First-principles data

Task: estimate the r2SCAN+U with independent particles and HSE06's gap result for KMnVO4 (P321) (gap: HSE06, wavelength: 589, thickness: 500).
Answer: high-frequency dielectric constant ε_∞ in the independent-particle approximation 3.49

Task: estimate the r2SCAN meta-GGA result for NaTa(BO3)2 (R-3).
Answer: optical dielectric constant calculated with r2SCAN 3.24

Task: estimate the HSE06 hybrid DFT result for KBi (P21/c).
Answer: theoretical smallest direct band-gap energy E_g,dir 0.88 eV

Q: What does r2SCAN meta-GGA give for TiV2Ni4Pt3 (C2/m)?
A: The volume is 12.9 Å³ per atom.